{"compound": "amorphous In-Ga-O with In:Ga = 1:5", "system": "Ga atom (with a share of the trapped electrons; neighbours O at 1.92, 1.95 and 2.20 Å; nearest metal Ga at 2.81 Å; 1.52 Å from the defect) at an O vacancy holding one H (charge -1; as H on metal; the missing O was bonded to 1 In and 3 Ga; nearest metals Ga at 1.5 Å, Ga at 2.1 Å, Ga at 2.1 Å, In at 2.3 Å and In at 3.5 Å)", "method": "HSE06 on r2SCAN geometries", "remark": "such values missed their lab check; a learned potential made the glass; metals trap two of the electrons, and in HSE06 such forms are almost never as stable as charge +1; the sign means little, as η is near 1", "quadrupole coupling C_Q of ⁷¹Ga [MHz]": -20.7, "field-gradient asymmetry η": 0.96}
{"compound": "hexagonal La2O3", "space_group": "P-3m1", "system": "P on O's site, on the 2d site with 4 La + 3 O neighbours at a mean 2.60 Å", "method": "r2SCAN with HSE06 band edges", "remark": "a further charge may be stable; this method missed its lab check", "highest stable charge [e]": 5, "lowest stable charge [e]": -1}
{"compound": "surface step SiN(CH3)2* + H* → HN(CH3)2* + Si* over Si-terminated Mo5Si3(110)", "method": "optB88-vdW//rev-vdW-DF2", "remark": "not checked against measurements", "reaction energy (each species adsorbed separately) [eV]": 0.90}
{"compound": "gas-phase reaction Hf(N(CH3)2)3Cp + Si(NH2)4 → Hf(NHSi(NH2)3)(N(CH3)2)3 + CpH", "system": "second reactant: a molecular model of an amino group; surface modeled: silicon nitride", "method": "ωB97X-D3(BJ)", "Hf-C distance (reacting bond in the first reactant) [Å]": 2.51, "Hf-C Mayer bond order (reacting bond in the first reactant)": 1.60, "Hirshfeld charge on the Hf in the first reactant [e]": 0.63, "H-N distance (reacting bond in the second reactant) [Å]": 1.01, "H-N Mayer bond order (reacting bond in the second reactant)": 0.95}
{"compound": "Ir/HfN/Ir trilayer of fcc Ir(111) and rock-salt HfN(001), the HfN being 4 atomic planes thick", "system": "layers given from bottom to top, coincidence supercell of 5:3:5 surface cells, strain ≤ 2.7%, close-packed directions rotated by 14° then 14° from one crystal to the next, both leads in the same orientation", "method": "DFT-PBEsol", "remark": "the same calculation in r2SCAN missed its lab check; an idealized interface", "work of adhesion (between the HfN and the upper Ir) [J/m²]": 3.12}
{"compound": "missing oxygen atom in amorphous In-Ga-Zn oxide with In, Ga and Zn in the atomic ratio 1:3:6", "system": "EF = E_CBM, μ = ½E(O2)", "method": "HSE06 (relaxed in HSE06)", "remark": "a learned potential made the glass; not checked against measurements; some of its traps are shallow in r2SCAN, and may ionise in a larger cell", "standard deviation over sites of the formation energy (charge 0) [eV]": 0.27}
{"compound": "Ce-doped monoclinic HfO2 (space group P21/c), 6.25% of cation sites, with the dopants filling adjacent cation planes one after another normal to the b axis of the polar phase", "system": "supercell of Hf30Ce2O64, σij = 0 for all components", "method": "r2SCAN+rVV10", "remark": "not checked against measurements", "energy relative to the polar Pca21 phase [meV per formula unit]": -28.9}
{"compound": "organosilicate glass (SiCOH) with CH2 as a quarter of its bridges (modelled as Si32C16O48H32)", "system": "reaction Si-C + H2O → Si-OH + H-C of one molecule with one Si-C bond, at one 1.86 Å bond picked as typical, with the attacked Si bonded to 3 O and 1 C, and the leaving C to 2 H and 2 Si at angles of 106°, 109° and 117° to the bond, before the molecule comes", "method": "r2SCAN+rVV10", "remark": "the glass is a bond-switching model", "Bader charge of the attacked Si [e]": 3.15, "Bader charge of the leaving C [e]": -1.49}
{"compound": "bare Ru(0001) surface", "system": "RuO4 adsorbed on a full inhibitor layer of ethanethiol (bound by EtSH → C2H5S* + ½ H2; 6.3 per nm²), less one molecule per cell,, 1.57 nm² surface unit cell, gas-phase pressure of 10 Pa", "method": "transition-state theory on r2SCAN+rVV10", "remark": "not checked against measurements; the inhibitors move aside, over an unknown barrier; with estimated vibrations", "log10 of the equilibrium fractional coverage by the intact molecule, ignoring reactions (250 °C)": 0.0}
{"compound": "(0001)-oriented wurtzite Al0.67Sc0.33N between short-circuited titanium-terminated TiC(111) electrodes", "system": "single-domain film of 8 cation layers, zigzag-chain ordering of the minority cation, abrupt interfaces, rocksalt TiC coherently strained to the film", "method": "TASK on r2SCAN+rVV10 geometries", "remark": "not checked against measurements; the electrode is strained by up to 7.1%; a band edge is near the Fermi level in r2SCAN+rVV10, so carriers may spill into the film", "out-of-plane electric field in the film (negative if it opposes the polarization) [MV/cm]": -3.2}
{"compound": "iridium", "space_group": "Fm-3m", "system": "Cl_i migration, p(Cl2) = 1 bar, dilute-solution approximation, compound formation neglected", "method": "PBEsol + harmonic transition-state theory on rescaled r2SCAN geometries and vibrations", "remark": "not checked against measurements; the small cell strains the interstitial, raising its energy; the small cell strains the saddle, raising its energy", "log10 of the permeability in atoms/(m s) (100 °C)": -121.5, "log10 of the permeability in atoms/(m s) (400 °C)": -59.5, "log10 of the permeability in atoms/(m s) (800 °C)": -30.8}
{"compound": "wurtzite AlN with P on 8.33% of the anion sites", "system": "stress-free, Al48P4N44 cell, single domain", "method": "r2SCAN+rVV10", "remark": "not checked against measurements", "piezoelectric constant e33 [C/m²]": 1.54, "piezoelectric constant e31 [C/m²]": -0.50, "piezoelectric constant e15 [C/m²]": -0.28, "piezoelectric constant e31,f of a clamped film [C/m²]": -0.92}
{"compound": "the reaction Al(C2H5)2* + RhCl(PF3)2* → Al(C2H5)2Cl* + Rh(PF3)2* on Al/Rh-terminated RhAl(110)", "method": "harmonic transition-state theory on r2SCAN+rVV10//rev-vdW-DF2", "remark": "the same calculation in rev-vdW-DF2 missed its lab check on barriers; only an estimate, as no saddle converged", "log10 of the forward rate constant in s⁻¹ (200 °C, per site at unit coverages)": 7.0, "log10 of the forward rate constant in s⁻¹ (300 °C, per site at unit coverages)": 8.0, "log10 of the forward rate constant in s⁻¹ (400 °C, per site at unit coverages)": 8.7, "log10 of the backward rate constant in s⁻¹ (300 °C, per site at unit coverages)": 0.9}
{"compound": "amorphous In-Ga-Zn-O (In:Ga:Zn = 4:2:3)", "system": "O atom (bonded to 1 In, 1 Ga and 1 Zn; 2.63 Å from the defect) at an O vacancy holding one H (charge +1; as H on metal; the missing O was bonded to 3 In; nearest metals In at 2.0 Å, In at 2.2 Å, In at 2.2 Å, Ga at 3.0 Å and Zn at 3.1 Å)", "method": "HSE06 on r2SCAN geometries", "remark": "such values missed their lab check; a learned potential made the glass; the sign means little, as η is near 1", "quadrupole coupling C_Q of ¹⁷O [MHz]": -5.63}
{"compound": "a-SiO2 terminated by OH at an areal density of 4.1 nm⁻²", "system": "band of the O-H stretch of OH bonded to Si (2 modes per cell), lateral cell size 1.5 nm²", "method": "DFT-PBEsol", "remark": "not checked against measurements; one small patch, and a learned potential made the glass", "infrared intensity (per cell, field normal to the surface) [km/mol]": 67}
{"compound": "gaseous AlMeEt⁺", "system": "singlet, cation of: ethyl(methyl)aluminium", "method": "ωB97X-D3(BJ)", "shortest Al-C distance (center to ligand) [Å]": 1.907, "longest Al-C distance (center to ligand) [Å]": 1.918, "C-Al-C angle [degrees]": 178}
{"compound": "Y-O bond breaking by HCl(aq) in Y2O3 modeled as an YF2(H2O)-OY(OH)2(H2O) cluster", "system": "with 3 extra waters treated explicitly, 1 mol L⁻¹ preassembled etchant, metal first coordinates the incoming group", "method": "LC-ωPBE-D3(BJ)/SMD//B3LYP-D4", "remark": "this method missed its lab check; the change with temperature is unreliable; rough, as its top isn't a saddle; the metal has fewer neighbors than in many solids, so may react far more easily than its film; the metal may hold too few waters; ωB97M-V's barriers on metals are below measured ones; forms with a further bridge, which can be much lower, were left out", "log10 of the Eyring rate per bond in s⁻¹ (80 °C, 1 mol/L of preassociated etchant)": 6.4}
{"compound": "pristine W(110)", "system": "ordered monolayer of the alcohol C18H38O (R-OH → RO* + ½ H2, R = octadecyl), surface density 4.72 molecules per nm², 1 in each cell", "method": "optB88-vdW on rev-vdW-DF2 geometries", "remark": "not checked against measurements; noisy by about 0.05 eV", "work function of the uncoated surface [eV]": 5.07}
{"compound": "Si2N2O in the amorphous state", "system": "reaction Si-O + NH3 → Si-NH2 + H-O of one molecule with one Si-O bond, on average for 3 bonds taken as representative", "method": "PBE0-D3(BJ) on r2SCAN+rVV10 geometries", "remark": "the same calculation in r2SCAN+rVV10 missed its lab check on reaction energies; a learned potential made the glass; at some sites the attacked bond doesn't fully break", "reaction energy (from the free gas and the empty glass, negative if favourable) [eV]": 1.35}
{"compound": "Hf-doped layered hexagonal GaN with charge-compensating cation vacancies (Hf on 12.5%, vacancies on 4.17% of cation sites), layers held flat", "system": "zero stress, one Ga40Hf6N48 special quasirandom structure (SQS)", "method": "HSE06 on r2SCAN+rVV10 geometries", "remark": "not checked against measurements", "highest filled level relative to the wurtzite phase's (aligned at the anions) [eV]": 0.07, "lowest empty level relative to the wurtzite phase's (aligned at the anions) [eV]": -0.02}
{"compound": "clean InN(10-10) surface", "system": "reaction Be (adatom) + In (top layer) → Be (top layer) + In (adatom) (an adatom's exchange into the top layer), 1.61 nm² slab cell", "method": "transition-state theory on rev-vdW-DF2//r2SCAN+rVV10", "remark": "not checked against measurements; a carrier lies partly on the slab's underside", "log10 of the rate constant of crossing the barrier in s⁻¹ (400 °C)": 7.4, "log10 of the rate constant of crossing the barrier in s⁻¹ (550 °C)": 8.4, "log10 of the rate constant of crossing the barrier in s⁻¹ (700 °C)": 9.1}
{"compound": "α-PbO2-phase TiO2 with 1 Nd on the Ti sublattice and 1 F on the O sublattice per 8-f.u. supercell", "system": "lowest in energy of the arrangements tried, cell shape and volume relaxed", "method": "DFT-PBEsol", "remark": "the same calculation in r2SCAN+rVV10 missed its lab check; the rutile cell is partly reconstructed; the α-PbO2-type cell is partly reconstructed; these methods wrongly put other TiO2 phases below rutile; the α-PbO2-type cell's phonons weren't tested", "energy relative to the rutile phase [meV per formula unit]": -24.1}
{"compound": "reaction Rh(hfac)(CO)2(g) + 11/2 H2(g) → Rh(s) + CF3CHO(g) + 3 CO(g) + 2 CH4(g) + 3 HF(g)", "system": "hfac: hexafluoroacetylacetonate", "method": "RPBE//rev-vdW-DF2", "remark": "this method missed its lab check, putting depositions too far uphill", "electronic reaction energy [eV]": -2.06, "reaction free energy with each gas at 1 bar (200 °C) [eV]": -3.99, "reaction free energy with each gas at 1 bar (300 °C) [eV]": -4.50, "reaction free energy with each gas at 1 bar (400 °C) [eV]": -4.99}
{"compound": "amorphous In-Ga-Zn-O (In:Ga:Zn = 1:1:4)", "system": "In atom (bonded to 6 O; 2.67 Å from the defect) at an O vacancy (charge +2; the missing O was bonded to 1 In, 1 Ga and 2 Zn; nearest metals Zn at 1.7 Å, Zn at 2.1 Å, Ga at 2.3 Å, In at 2.7 Å and Zn at 3.1 Å)", "method": "DFT-r2SCAN", "remark": "such values missed their lab check, which had only other elements; a learned potential made the glass", "quadrupole coupling C_Q of ¹¹⁵In [MHz]": 243, "field-gradient asymmetry η": 0.35}